{"formula": "Mo4Rh8Co3Ru", "sg": "Cm", "xc": "HSE06", "total magnetic moment per atom [μ_B/atom]": 0.3}
{"formula": "ScVIr6", "sg": "P4/mmm", "xc": "PET-OMat-S (machine-learned potential)", "bulk modulus B_0 [GPa]": 264}
{"formula": "Mg3Hg3Se4Te2", "sg": "P3m1", "case": "at p = 3 GPa", "xc": "PET-MAD-S 1.6 (machine-learned potential)", "volume [A^3/atom]": 28}
{"formula": "VPO5", "sg": "P42/mbc", "xc": "PBEsol", "remark": "without LO-TO splitting", "highest Γ-point phonon frequency [cm^-1]": 1180}